Formula & Space group & Case & Functional & Remark & Result \\
\hline
monoclinic HfO$_2$ & - & Zr$_{\mathrm{Hf}}$–Cu$_{\mathrm{i}}$ complex, charge +2, spin 1/2, about C1 symmetry, nucleus: Hf with 7 O at 2.04 to 2.23 Å and 1 Cu at 2.55 Å, 2.55 Å from the atom with the most spin, the higher in isotropic coupling's size of 2 such & hybrid DFT (HSE06) & hardly checked against measurements for such a metal; the isotropic part lacks core polarization & principal ¹⁷⁷Hf hyperfine value (smallest in size) -5.01 MHz; principal ¹⁷⁷Hf hyperfine value (middle in size) -5.37 MHz; principal ¹⁷⁷Hf hyperfine value (largest in size) -6.14 MHz \\
ionization equilibrium [Sn(C$_2$H$_7$O$_7$P$_2$)(H$_2$O)$_3$]⁺ ⇌ H⁺ + [Sn(C$_2$H$_6$O$_7$P$_2$)(H$_2$O)$_2$] + H$_2$O in aqueous media & - & ligand, in any protonation state: 1-hydroxyethane-1,1-diphosphonate & PBE0-D3(BJ)/SMD//B3LYP-D4 with 12 explicit outer waters & the same calculation in ωB97M-V/SMD missed its lab check; the method's mean absolute error on like measurements is 2.2 log units & pKa at 25 °C -2.2 \\
gas-phase ion-pair formation e⁻ + AsH2(NMe2) → AsH2⁻ + NMe2⁺ (rearranged) + e⁻ & - & - & CCSD(T)//ωB97X-D3(BJ) & not checked against measurements & thermochemical threshold energy at 0 K 6.81 eV \\
polar orthorhombic (Pca21) ZrO$_2$ with Be on 3.12% of the cation sites and compensating vacancies on 1.56% of the O sites & - & (001) film at -2% biaxial strain, one quasi-random Zr31BeO63 cell, uniform polarization reversal with the polar and spacer layers swapping roles & r2SCAN+rVV10 & - & volume per cation site (at the transition state) 33.05 Å³; calculated band gap (at the transition state) 4.4 eV \\
a-InGaO (In:Ga = 1:2) & - & O atom (bonded to 3 Ga at 1.83 to 2.04 Å), defect-free, quenched sample 8 & r2SCAN with semicore states & such values missed their lab check; a learned potential made the glass & quadrupole coupling C_Q of ¹⁷O 4.82 MHz \\
monoclinic O$_2$Zr & No. 14 & Ru$_{\mathrm{Zr}}$, charge +2, spin 1, about C1 symmetry, nucleus: Zr with 7 O at 2.04 to 2.27 Å, 3.45 Å from the atom with the most spin & hybrid DFT (HSE06) & not checked against measurements; the ground state is unsure & quadrupole coupling eQVzz/h of ⁹¹Zr -28.0 MHz; field-gradient asymmetry η 0.40 \\
hexagonal Si$_2$V & No. 180 & helium trapped by the vanadium vacancy, He next to 10 Si and 4 V, including the vacancy's formation, He taken from He gas, removed V referred to the pure element & PBEsol on rescaled r2SCAN geometries & not checked against measurements & solution energy (without zero-point energy) 4.50 eV; solution energy (with zero-point energy from r2SCAN) 4.62 eV \\
chd adsorbed on Ru(0001) precovered with 1.3 hfac per nm² & - & 1.59 nm² cell, chd: 1,3-cyclohexadiene, hfac: hexafluoroacetylacetonate & optB88-vdW//rev-vdW-DF2 & the same calculation in rev-vdW-DF2 missed its lab check on clean surfaces; the clean surface's cell may differ in width & change in adsorption energy from the clean surface (positive if weaker) -0.34 eV \\
oxidative addition reaction Pt(CH$_2$CHCH$_2$)$_2$ + SiHCl$_3$ → PtH(CH$_2$CHCH$_2$)$_2$(SiCl$_3$) in the gas phase & - & - & transition-state theory with Eckart tunneling on ωB97M-V//ωB97X-D3(BJ) & this method missed its lab check on rates; may be far slower at low pressure & log10 of the reaction probability per collision (100 °C, high-pressure limit) -10.0; log10 of the reaction probability per collision (200 °C, high-pressure limit) -9.1; log10 of the reaction probability per collision (300 °C, high-pressure limit) -8.5; log10 of the reaction probability per collision (400 °C, high-pressure limit) -8.1 \\
polar orthorhombic (Pca21) ZrO2 with Y on 6.25% of the cation sites and W on 3.12% of the cation sites & - & stress-free, one quasi-random Zr29Y2WO64 cell & DFT-LDA & not checked against measurements & lattice constant a 5.221 Å; lattice constant b 5.028 Å; lattice constant c 5.043 Å \\
α-cristobalite SiO2(101) with 4.9 single silanols per nm² & - & reaction O-ZrCl(OH)2* + H2O → O-Zr(OH)3* + HCl (co-reactant's ligand exchange; following O-H* + ZrCl4 → O-ZrCl3* + HCl and then O-ZrCl3* + H2O → O-ZrCl2(OH)* + HCl and then O-ZrCl2(OH)* + H2O → O-ZrCl(OH)2* + HCl; the grafted Zr is bonded to one O and one OH of the surface), 1.63 nm² cell & r2SCAN+rVV10 & the saddle may be that of another motion & change in the cell's outward dipole (at the transition state, from the surface before the step) -0.04 e Å \\
an antiparallel bilayer of GaSe-type AlSe on GaSe in AbbA CbbC stacking & - & sites lettered from the bottom, anions in capitals, strained to a common lattice & rev-vdW-DF2 & not checked against measurements & electrostatic potential step (vacuum above minus below) 53.1 mV; interlayer shear mode of rigid layers 14.5 cm-1; interlayer breathing mode of rigid layers 26.5 cm-1 \\